Calculations on an In atom (bonded to 4 O and 1 H; to 5 O without the defect; 1.88 Å from the defect) at interstitial H (charge -1; as H on metal; nearest metals Ga at 1.7 Å, In at 1.9 Å, Ga at 2.8 Å, Ga at 3.0 Å and Ga at 3.0 Å) in amorphous mixed oxide of indium, gallium and zinc in the atomic proportions 2:3:1 with DFT-r2SCAN (remark: not checked against measurements; a learned potential made the glass; usually not the lowest form at this charge; without the cell's charged background, about 0.2 eV higher per unit of positive charge; with the core hole its sign may differ) yield an initial-state contribution to the In 1s binding energy shift from the average over In atoms in the defect-free film of 0.11 eV and an initial-state In 1s core-level binding energy shift relative to the same atom in the defect-free structure of -0.04 eV.

Calculations on an In atom (bonded to 5 O; 3.72 Å from the defect) at an O vacancy with one H 2.6 Å away (charge -1; as H on metal; the missing O was bonded to 2 In and 1 Zn; the metals nearest to the vacant site are In at 1.5 Å, In at 1.9 Å, Zn at 3.3 Å, Zn at 3.4 Å and Zn at 3.5 Å) in reduced-density amorphous InGaZnO4 (ρ = 5.53 g cm⁻³) with DFT-r2SCAN (remark: not checked against measurements; a learned potential made the glass; the structure isn't a minimum in HSE06; metals trap two of the electrons, and in HSE06 such forms are almost never as stable as charge +1; without the cell's charged background, about 0.2 eV higher per unit of positive charge; with the core hole its sign may differ) yield an initial-state contribution to the In 1s binding energy shift from the average over In atoms in the defect-free film of -0.29 eV and an initial-state In 1s core-level binding energy shift relative to the same atom in the defect-free structure of -0.05 eV.

Calculations on an In atom (bonded to 5 O; 3.55 Å from the defect) at interstitial H (charge +1; as a hydroxyl; nearest metals Ga at 2.5 Å, In at 2.6 Å, In at 2.8 Å, In at 3.1 Å and In at 3.3 Å) in amorphous In-Ga-Zn oxide (In:Ga:Zn = 3:2:1) with DFT-r2SCAN (remark: not checked against measurements; a learned potential made the glass; without the cell's charged background, about 0.2 eV higher per unit of positive charge; with the core hole its sign may differ) yield an initial-state contribution to the In 1s binding energy shift from the average over In atoms in the defect-free film of 0.00 eV and an initial-state In 1s core-level binding energy shift relative to the same atom in the defect-free structure of 0.04 eV.

Calculations on an In atom (bonded to 5 O; to 6 O without the defect; 2.31 Å from the defect) at an O vacancy holding one H (charge +1; as H on metal; the missing O was bonded to 3 In; nearest metals In at 1.9 Å, In at 2.1 Å, In at 2.3 Å, In at 3.1 Å and Ga at 3.3 Å) in amorphous mixed oxide of indium, gallium and zinc in the atomic proportions 2:1:1 with DFT-r2SCAN (remark: not checked against measurements; a learned potential made the glass; without the cell's charged background, about 0.2 eV higher per unit of positive charge; with the core hole its sign may differ) yield an initial-state contribution to the In 1s binding energy shift from the average over In atoms in the defect-free film of 0.31 eV and an initial-state In 1s core-level binding energy shift relative to the same atom in the defect-free structure of -0.03 eV.